Calculated properties

formula  symmetry  functional  remark  energy of mixing from Al and Co in the Fm-3m structure [meV/atom]
B2 AlCo  Pm-3m  optB88-vdW  doubtful: the cell and its end members may not have kept one structure  -638.4
gamma′-AlCo3  -  MEAM (force field)  -  -338.6